RPBE predicts that the CrNi₂₃Sn₈(001) surface (Amm2) has a DFT (RPBE) adsorption energy for C* of 1.71 eV, a DFT (RPBE) adsorption energy for O* of -0.23 eV and a DFT-RPBE ΔΔE_ads(C − O) of 1.93 eV.
r²SCAN predicts that the CaCoSi₂(110) surface (Pbcm) (no spin) has a WF of 2.66 eV.
r2SCAN+rVV10 gives PbPtF₆ (R3̄) a ΔE_f of -2.03 eV atom⁻¹.
r²SCAN predicts that the NaCdAlP₂(112̄) surface (P2/m) has a surface formation energy of 0.53 J m⁻².